| Crystal | Symmetry | Case | Functional | Remark | Result |
|---|---|---|---|---|---|
| a-Ga-Zn-O (cation ratio Ga:Zn = 1:2) | - | Ga atom (bonded to 5 O at 1.87 to 2.08 Å), defect-free, quenched sample 1 | HSE06 on r²SCAN geometries | such values missed their lab check; a learned potential made the glass | ⁷¹Ga quadrupolar coupling constant C_Q -11.2 MHz |
| HfN | Fm-3m | in shear on (001) along [110], other stresses relaxed | r2SCAN | - | d(Hf–N) of the most stretched bond at shear strain γ = 0% 2.261 Å; d(Hf–N) of the most stretched bond at shear strain γ = 1.4% 2.262 Å; d(Hf–N) of the most stretched bond at shear strain γ = 3.5% 2.263 Å; d(Hf–N) of the most stretched bond at shear strain γ = 7% 2.268 Å; d(Hf–N) of the most stretched bond at shear strain γ = 10.5% 2.279 Å; d(Hf–N) of the most stretched bond at shear strain γ = 14% 2.294 Å |
| reaction 3 Ir(Me-amd)(CO)2(g) + 5 SiH3N(CH3)2(g) → Ir3Si5(s) + 3 CH3CHNCH3(g) + 5 CH3NCH2(g) + 3 HCN(g) + 6 CO(g) + 23/2 H2(g) | - | Me-amd: N,N'-dimethylacetamidinate | CCSD(T) with measured sublimation enthalpies and rev-vdW-DF2's formation energy of the solid | - | 298 K reaction enthalpy 7.12 eV |
| Mo | Im-3m, #229 | Au_{Mo} defect | PBEsol + defect scattering theory | - | residual resistivity per atomic percent in the dilute limit 6.89 μΩ cm per at.% |
| the gas-phase reaction AlH2Br → AlH + HBr | - | - | rev-vdW-DF2//PBE0-D3(BJ) | the same calculation in ωB97M-V missed its lab check on main-group barriers; the saddle lies below the separated products | enthalpy of activation at 298 K for a single step 234.9 kJ/mol |
| first intermediate in the aqueous cleavage of the Si-Si bond of Si(SiH3)2(OH)-SiH3 (a cluster model of silicon) by OH⁻ with N(CH3)4⁺ | - | 3 further explicit waters, etchant at 1 mol/L, its parts already together, associative path; at this point: adduct | B3LYP-D4/C-PCM | - | internuclear distance of the scissile Si–Si bond to the leaving group 2.510 Å |
| a free-standing (-201) film of 8 cation layers cut from β (C2/m) Ga2O3 | - | indexed on a 12.2 × 3.0 × 5.8 Å cell, bare | r²SCAN+rVV10 | not checked against measurements | effective coordination number (ECoN) of cation layer 1, counted from the surface (average of the two surfaces) 4.6; effective coordination number (ECoN) of cation layer 2, counted from the surface (average of the two surfaces) 4.7; effective coordination number (ECoN) of cation layer 3, counted from the surface (average of the two surfaces) 4.9; effective coordination number (ECoN) of cation layer 4, counted from the surface (average of the two surfaces) 4.9 |
| clean monoclinic HfO2(001) surface | - | surface Hf atom (bonded to 5 O, and to Cl of the adsorbate; 0.8 Å below the adsorbate-free surface's top heavy atom; Hf-O 1.93 to 2.33 Å, Hf-adsorbate Cl 2.77 Å; one of 2 alike) beside reacted BCl3 (split into BCl2 (on Hf and O) and Cl (on Hf)), coverage 0.95 per nm² | PBEsol ΔSCF on r²SCAN+rVV10 geometries | its lab check passed, but had no case like this; the surface is metastable, as it has a lower form; its calibration, in a metal, may not carry over; other products may be lower; less sure for a transition metal in a compound | Hf 4f7/2 XPS binding energy referred to the vacuum level of the surface before adsorption and calibrated to a single measured peak 22.04 eV |
| a-Si:H with C_H = 10 at.% (simulation cell: H12Si108) | - | reaction Si-H + H2O → Si-OH + H2 of one molecule with one Si-H bond, at one 1.5 Å bond picked as typical, with the attacked Si bonded to 2 H and 2 Si, and the leaving H to 1 Si | PBE0-D3(BJ) on r²SCAN+rVV10 geometries | the same calculation in r2SCAN+rVV10 missed its lab check on reaction energies; a learned potential made the glass; some cells of the glass have a lower form | E(reacted glass) + E(gas-phase by-product) − E(pristine glass) − E(gas-phase reactant) -0.52 eV |
| H adatom on Rh(111) precovered with 7.9 CH3 per nm² | - | 1.01 nm² cell | optB88-vdW//rev-vdW-DF2 | the same calculation in rev-vdW-DF2 missed its lab check on clean surfaces; the search may have missed a lower arrangement of the layer | formation energy w.r.t. H2 gas -0.15 eV; ΔΔE_ads vs. clean surface (positive = weaker binding) 0.31 eV |
| elementary step CCCCC* → CCCC* + C* on CoSi(100) with mixed Co/Si termination | - | - | RPBE//rev-vdW-DF2 | the saddle has no imaginary mode on a rigid slab; the barrier may be too low, as DFT didn't follow the whole path | activation energy from the adsorbed reactant 1.59 eV |
| Si(001) 2×1 surface without co-adsorbates | - | reaction Br* + H* → HBr(g) (recombinative desorption) at neighbouring atoms of two dimers in one row (Ge-Br and Ge-H), 2.36 nm² cell | HSE06-D3(BJ)//r²SCAN+rVV10 | not checked against measurements; a state with two lone dangling bonds may have a lower, spin-polarized form | net reaction energy to the desorbed, separated products 2.00 eV |
| clean Mo(110) compared with amorphous TiO2 with an OH density of 4.1 nm⁻² | - | initial uptake of MoF6 with no inhibitor, precursor at 10 Pa | transition-state theory on r²SCAN+rVV10 (no better than guessing on published processes) | this method missed its lab check on sticking probabilities; first steps on ideal surfaces, not a film's selectivity; one patch of a glass that a learned potential made; this approach missed its lab check on selectivity; uptake on Mo(110) may be too high; uptake on TiO2 may be too high | base-10 logarithm of the uptake rate on Mo(110) relative to TiO2 at 250 °C 1.1; base-10 logarithm of the uptake rate on Mo(110) relative to TiO2 at 400 °C 1.6; base-10 logarithm of the uptake rate on Mo(110) relative to TiO2 at 550 °C 1.9 |
| atomic Cu adsorbed on Al-terminated θ-CuAl2(001) precovered with 4.1 CH3 per nm² | - | 1.46 nm² cell | rev-vdW-DF2 | this method missed its lab check on clean surfaces; the surface itself rearranges; an adsorbed atom has sunk below the surface | E_f vs. bulk Cu -0.09 eV; ΔΔE_ads vs. clean surface (positive = weaker binding) -0.49 eV |
| antipolar orthorhombic (Pbca) ZrO2 with Y on 12.5% of the cation sites and compensating vacancies on 3.12% of the O sites, with the dopants filling adjacent cation planes in turn, normal to the polar phase's a axis | - | stress-free, Zr28Y4O62 cell | PBEsol | - | pseudocubic short-axis length 5.082 Å; intermediate axis length of the pseudocubic unit cell 5.115 Å; maximum pseudocubic lattice parameter 5.251 Å |
| an isolated pair of neutral Si and Cd atoms | - | lowest electronic state found | scalar-relativistic r²SCAN | - | HOMO eigenvalue at an interatomic distance of 0.2 Å -6.36 eV; HOMO eigenvalue at an interatomic distance of 0.25 Å -6.98 eV; HOMO eigenvalue at an interatomic distance of 0.3 Å -7.27 eV; HOMO eigenvalue at an interatomic distance of 0.35 Å -7.65 eV; HOMO eigenvalue at an interatomic distance of 0.4 Å -7.22 eV; HOMO eigenvalue at an interatomic distance of 0.45 Å -6.67 eV |
| wurtzite AlN | - | (C_{N} + Si_{Al}) complex, charge 0, atom: C with 1 Si at 1.78 Å and 3 Al at 1.93 to 1.95 Å, part of the defect | HSE06 ΔSCF on r²SCAN geometries | such values missed their lab check | C 1s BE shift referenced to the carbon-on-nitrogen defect with charge -1 1.26 eV |
| solid Cu(tfac)2 | - | molecular crystal, space group P-1, 1 formula unit per primitive cell | PBE0-D4//rev-vdW-DF2 | the same calculation in rev-vdW-DF2 missed its lab check on differences between like compounds | static-lattice sublimation energy 121.0 kJ/mol; heat of sublimation at 298 K 114.6 kJ/mol; D4 contribution to ΔE_sub (static) 116.4 kJ/mol |
| Ru(0001) surface carrying 4.0 adsorbed bromine atoms per nm², with no termination before adsorption | - | removal of one surface atom as RuBr3(g), 0.76 nm² cell | rev-vdW-DF2//r²SCAN+rVV10 | not checked against measurements; an upper bound | removal energy at the easiest site found, with any ligands taken from the surface 9.85 eV |
| amorphous InGaZnO4 | - | Zn atom (bonded to 4 O at 1.88 to 2.01 Å), defect-free, quenched sample 2 | r2SCAN | such values missed their lab check; a learned potential made the glass | zinc-67 quadrupolar coupling C_Q 19.7 MHz; asymmetry parameter η of the electric field gradient tensor 0.53 |
| amorphous SiBCN network in which 8% of the atoms are hydrogen (simulation cell Si28B24N54C8H10) | - | reaction B-C + NH3 → B-NH2 + H-C of one molecule with one B-C bond, at one 1.64 Å bond picked for a low transition state and for a low product, with the attacked B bonded to 1 N and 2 C, and the leaving C to 2 B and 2 Si at angles of 91°, 117° and 121° to the bond, in the product | r²SCAN+rVV10 | the glass is a bond-switching model | partial charge of the attacked boron from Bader analysis 2.10 e; q_Bader(leaving C) -2.05 e; net Bader charge on the reacting molecule's N -1.63 e; Bader charge on the transferred H atom 0.03 e |
| substitutional La_Si in the a-SiO2-based stack between TaN(001) electrodes, O excess 4.0 nm⁻² | - | 3.7 Å from the electrode's outer plane at interface 1, in the amorphous SiO2, at a site bonded to 4 O, 8.0×10¹³ per cm² | PBEsol | one site in one model; includes another atom's leaving its site | number of electrons transferred from the defect to the electrode (Bader) -0.35; atoms-in-molecules (AIM) net charge on the lanthanum atom 2.18 e |
| gaseous P(SH)2 | - | name: bis(sulfanyl)phosphorus | binary-encounter-Bethe (BEB) theory on Hartree-Fock orbitals with an ωB97M-V threshold | not checked against measurements | maximum total electron ionization cross section σ_max 11.6 Å²; energy of the electron-impact ionisation cross-section maximum 60 eV |
| 3-hexyne adsorbed on Si(100)-(2×1), with one H on each dimer atom | - | coverage 0.85 per nm², intact | RPBE-D3//r²SCAN+rVV10 | not checked against measurements; at best metastable, as a reacted form is lower in r2SCAN+rVV10 | electronic adsorption energy ΔE_ads, exothermic negative -0.37 eV |